DFT results

formula & symmetry & case & method & distance between W and its nearest neighbor N in the -1 charge state [Å] & off-center distance of the W dopant, charge state -1 [Å] \\
\hline
Al$_7$BN$_8$ & Cm & substitutional tungsten impurity at the boron site, ordered alloy & DFT-r2SCAN & 2.14 & 0.31 \\